Sn3O4 in Pbam, (100) surface, 7.3 Å film | PET-OMAD-S (machine-learned potential) | surface energy: 0.24 J/m2
triclinic Cs$_2$Al$_2$P$_2$O$_9$ in P-1, neutral phosphorus-site vacancy, calculated in a cell of 45 atoms | DFT (LDA) | M$_{tot}$ per cell: 1 Bohr magnetons | highest spin magnetic moment among all atomic sites: 0.605 Bohr magnetons
Cd3HgO4 in Pmn21, (110) surface, 9.6 Å film | HISS | calculated minimum direct energy gap: 2.114 eV
Ta2CN in P-6m2, (11-20) surface, 7.4 Å film | BEEF-vdW | DOS within ~0.2 eV of E$_F$: 0.562 states/eV per atom
orthorhombic Ca$_2$ZrO$_4$ in Pbam, (100) slab, film 11.4 angstroms in thickness | DFT-PBEsol | surface energy: 1.38 J/m2
tetragonal MnFeS$_2$ in P-4m2 | PBEsol+DMFT | highest long-lived on-site d-electron moment in the paramagnetic (PM) phase: 2.680 Bohr magnetons | largest unscreened (instantaneous) d-shell local moment: 3.156 Bohr magnetons
monoclinic Hg$_5$SeTe$_4$ in Cm, (010) slab, film 9.1 angstroms in thickness | DFT-r2SCAN (remark: doubtful: the cells may differ in a second way, such as a distortion that only some of them made, so their differences needn't come from the stated change) | surface energy: 0.12 J/m2
cubic TiF$_3$ in Pm-3m, zirconium-for-titanium substitution, substitution level 1/8 | DFT-r2SCAN | a-axis length: 3.961 Å | average distance from the dopant site to its 6 nearest neighbors: 1.987 Å | per-atom volume change ΔV/V$_0$: 3.919 %
hexagonal TiIrGe in P-62c, niobium-for-titanium substitution, substitution level 1/12 | r2SCAN+SOC | DOS within ~0.4 eV of E$_F$: 0.365 states/eV per atom
ullmannite-type IrSbSe, (001) slab, film 12.4 angstroms in thickness | SevenNet-l3i5 (machine-learned potential) | surface energy: 0.73 J/m2
La2Pd6P, (0001) film, about 11 Å thick (on the ordered crystal's own axes), with Pt for the outermost Pd | DFT-r2SCAN (remark: doubtful) | DOS within ~0.2 eV of E$_F$: 0.501 states/eV per atom
tetragonal Pd$_2$Ag$_2$Al in I4/mmm | DFT-r2SCAN | a-axis length: 2.910 Å | lattice constant c: 18.32 Å | ρ: 9.755 g/cm^3 | mean nearest-neighbour distance: 2.695 Å | closest atom–atom distance: 2.571 Å
monoclinic KEuPdO$_3$ in C2/m, (100) slab, film 18.9 angstroms in thickness | HISS | ionisation energy: 4.53 eV
tetragonal Nb$_8$Au in I4/mmm, (100) slab, film 14.5 angstroms in thickness | optB88-vdW (remark: doubtful: it includes the strain energy of another functional's geometry) | surface energy: 2.86 J/m2
hexagonal Ni$_6$Ge$_2$Si in P-62m | DFT-PBEsol | DOS within ~0.4 eV of E$_F$: 0.448 states/eV per atom
FeCr2Se4 in C2/m | DFT-PBEsol | closest atom–atom distance: 2.407 Å
trigonal RbScHgF$_6$ in P312, oxygen-for-fluorine substitution, 16.7% O doping | DFT-HSE06 | per-atom volume change ΔV/V$_0$: 2.224 %
hexagonal MgYPd in P-62m, (10-10) slab, film 6.4 angstroms in thickness | r2SCAN+D3(BJ)-ATM | surface energy: 1.38 J/m2
Fe2CoNi in R3m, (11-20) surface, 6.2 Å film | r2SCAN+rVV10 (remark: doubtful: the cells may differ in a second way, such as a distortion that only some of them made, so their differences needn't come from the stated change) | vacuum work function: 4.07 eV
orthorhombic Pd$_5$In$_2$Ge in Pbam, (100) slab, film 11.2 angstroms in thickness | DFT-HSE06 | calculated bandgap: 0.00 eV
rhombohedral SnGe in R3m, neutral tin-site vacancy (site 5 of 7), supercell of 42 atoms, under germanium-rich conditions | PET-OMAD-S (machine-learned potential) | formation enthalpy: 0.80 eV
hexagonal AgIn$_3$ in P-6m2, (11-20) slab, film 9.7 angstroms in thickness | PBEsol+D3(BJ) (remark: doubtful) | DOS within ~0.2 eV of E$_F$: 0.302 states/eV per atom
trigonal K$_2$Hg$_2$AsSb in P3m1, (11-20) slab, film 7.0 angstroms in thickness | DFT-r2SCAN | surface energy: 0.35 J/m2
Hf3MoC4 in P-1, B substituting for C (next to 5 Hf and 1 Mo), 1 in 16 | MACE-MPA-0 (machine-learned potential) | substitution energy: 1.01 eV
rhombohedral LiHoSe$_2$ in R-3m | HISS | magnetization M: 1.00 μB/atom
orthorhombic AgCu$_5$ in Cmmm, (100) slab, film 10.9 angstroms in thickness | HISS | DOS within ~0.2 eV of E$_F$: 0.204 states/eV per atom
SrSiO3 in Pna21, (010) surface, 11.3 Å film | DFT-r2SCAN | ionisation energy: 5.67 eV
tetragonal U$_2$BiN$_2$ in I4/mmm, (101) slab, film 11.0 angstroms in thickness | DFT (LDA) | vacuum work function: 2.66 eV
tetragonal Ti$_5$Se$_4$ in I4/m | r2SCAN+D3(BJ) | DOS within ~0.4 eV of E$_F$: 0.715 states/eV per atom
rhombohedral ZnNbF$_6$ in R-3 | PET-MAD-S 1.6 (machine-learned potential) (remark: without LO-TO splitting) | maximum zone-center phonon frequency (no LO-TO splitting): 634 cm-1
TiFe3C in Pm-3m, Hf substituting for Ti, 1 in 8 | DFT-r2SCAN | substitution energy: -0.03 eV
Pb3SnS4 in P21/m, (010) surface, 4.1 Å film | DFT-HSE06 | calculated bandgap: 2.24 eV